Crystal & Space group & Theory & Formation enthalpy [eV atom⁻¹] \\
\hline
monoclinic Mg4PS4Sc & Pm & DFT-r2SCAN & -1.64 \\
tetragonal barium thioaluminate & I422 & r2SCAN+rVV10 & -1.72 \\
CsUVO6 & Pbcm & DFT-r2SCAN & -2.88 \\
orthorhombic FMg2N & Pmma & DFT-r2SCAN & -1.92 \\
hexagonal Ac3CuGeO7 & P6_3 & DFT-r2SCAN & -2.87 \\
tetragonal P2ThY & P4/nmm & DFT-r2SCAN & -1.81 \\
GaSb(PO4)2 & P1 & DFT-r2SCAN & -2.14 \\
tetragonal Ag2KPS4 & I-42m & DFT-r2SCAN & -0.59 \\
monoclinic NaTl3 & P2/m & DFT-r2SCAN & -0.08 \\
rhombohedral H6HfNa2O6 & R-3 & r2SCAN+rVV10 & -1.80 \\
half-Heusler AuLiSb & - & DFT-PBE & -0.47 \\
orthorhombic AgAsS & Pnma & r2SCAN+D4 & -0.12 \\